compound; symmetry; system; functional; remark; result
RbNaTeBr6; No. 149; -; r²SCAN; doubtful; directional harmonic mean hole mass ⟨1/mh*⟩⁻¹ 4.875 m0
AlSiS3; No. 162; -; PBEsol; -; "directional harmonic mean hole mass ⟨1/mh*⟩⁻¹ 0.488 m0; polycrystalline shear modulus in the Voigt-Reuss-Hill approximation 44.44 GPa; VRH Young's modulus 109.9 GPa; single-crystal elastic constant C11 164.6 GPa; single-crystal elastic constant C12 46.38 GPa; single-crystal elastic constant C13 33.50 GPa"
Fr3K2AgSb2; R-3m; -; TASK; doubtful; directional harmonic mean hole mass ⟨1/mh*⟩⁻¹ 1.575 m0
TiSiC2; No. 115; -; MS-PBEl; -; directional harmonic mean hole mass ⟨1/mh*⟩⁻¹ 0.770 m0
ordered BaTe0.75Se0.25; No. 229; -; WC; -; directional harmonic mean hole mass ⟨1/mh*⟩⁻¹ 0.268 m0
IrRhP4 (iridium rhodium phosphide); No. 7; -; r²SCAN; -; "directional harmonic mean hole mass ⟨1/mh*⟩⁻¹ 0.344 m0; median energy of optical excitations 3.973 eV; RhP2–IrP2 mixing energy (P21/c endmembers as reference) -1.029 meV per atom"
Sr2BiSbO6; R3; -; EV93; doubtful; directional harmonic mean hole mass ⟨1/mh*⟩⁻¹ 4.454 m0
NaMg2AlSe2S2; No. 42; -; r²SCAN; doubtful; directional harmonic mean hole mass ⟨1/mh*⟩⁻¹ 1.884 m0
SrH2S2; No. 164; 2D slab, N = 2 layers; LDA; -; directional harmonic mean hole mass ⟨1/mh*⟩⁻¹ 0.760 m0
InSbS3; No. 12; 2D slab, N = 2 layers; LDA; -; directional harmonic mean hole mass ⟨1/mh*⟩⁻¹ 0.717 m0
Cs3RbC4O4; Amm2; -; vdW-DF-C09; doubtful; directional harmonic mean hole mass ⟨1/mh*⟩⁻¹ 3.661 m0
La3AgO6 (lanthanum silver oxide); No. 10; -; PBEsol; -; "directional harmonic mean hole mass ⟨1/mh*⟩⁻¹ 2.163 m0; polycrystalline shear modulus in the Voigt-Reuss-Hill approximation 45.70 GPa; VRH Young's modulus 121.8 GPa; polycrystalline Poisson's ratio ν (Hill average) 0.332; polycrystalline longitudinal sound velocity 5.161 km/s"
YIn2GaAl3N7; No. 8; -; mBJ; doubtful; directional harmonic mean hole mass ⟨1/mh*⟩⁻¹ 0.932 m0
ordered Sn0.5Ge0.5SSe; No. 1; -; r2SCAN+D3(BJ); doubtful; directional harmonic mean hole mass ⟨1/mh*⟩⁻¹ 0.581 m0
BaHfSn2O7 (barium hafnium tin oxide); No. 5; -; PBEsol; -; directional harmonic mean hole mass ⟨1/mh*⟩⁻¹ 3.344 m0
epsilon-indium monoselenide; -; 2D slab, N = 3 layers; r2SCAN+D3(BJ); -; directional harmonic mean hole mass ⟨1/mh*⟩⁻¹ 2.999 m0